Simulation summary

HSE06 gives wurtzite-derived ZnSiN$_{2}$ a calculated smallest valence-to-conduction band separation at the same k-point of 5.16 eV.
r²SCAN+rVV10 with HSE06 band edges predicts that R3m RbIO3(11-20) on Pn-3m SiC2N4(100) has a valence band step from SiC$_{2}$N$_{4}$ to RbIO$_{3}$ of -0.594 eV and a conduction band step from SiC$_{2}$N$_{4}$ to RbIO$_{3}$ of -2.57 eV.
r²SCAN+rVV10 with HSE06 band edges gives In$_{4}$Sn$_{3}$O$_{12}$(01$\bar{1}$) covered by cubic zirconia(111) a valence band step from In$_{4}$Sn$_{3}$O$_{12}$ to ZrO$_{2}$ of 0.358 eV and a conduction band step from In$_{4}$Sn$_{3}$O$_{12}$ to ZrO$_{2}$ of 2.57 eV.
r2SCAN gives Ti$_{3}$N$_{2}$ (R$\bar{3}$c) a misfit strain for the best symmetry-preserving match to GaN(0001) of 6.6 %, a MCIA on GaN(0001) (mismatch ≤ 2%) of 167 Å², an epitaxial strain on GaN(0001) (best simple symmetry-preserving lattice match) of 6.6 % and a misfit strain for the best simple lattice match to GaN(0001) of 6.6 %.
HSE06 with spin–orbit coupling predicts that the junction between gallium arsenide and AlP$_{1-x}$Sb$_{x}$ (x = 0.375), strained to GaAs (110) has a conduction band step from GaAs to AlP$_{0.625}$Sb$_{0.375}$ of -0.148 eV, a valence band step from AlP$_{0.625}$Sb$_{0.375}$ to GaAs of 0.0983 eV, a calculated band gap E$_{g}$ of GaAs of 1.30 eV and a calculated band gap E$_{g}$ of AlP$_{0.625}$Sb$_{0.375}$ of 1.25 eV.
r²SCAN+rVV10 gives the strontium disulfide (001)/lead selenide (100) interface a work of separation of 0.649 J/m², a minimum interfacial distance of 2.28 angstrom and a dipole potential step across the interface of 2.36 eV.
r²SCAN+rVV10 gives Fm-3m Li2O(111) on I41/amd BaCu2O2(100) a work of separation of 0.844 J/m², a minimum interfacial distance of 1.87 angstrom and a dipole potential step across the interface of -0.550 eV.
r²SCAN+rVV10 predicts that the Hf$_{3}$Al$_{3}$C$_{5}$(0001)/strontium zinc oxide (100) interface, coincidence cell 2 has a minimum interfacial distance of 1.70 angstrom and a dipole potential step across the interface of 0.343 eV.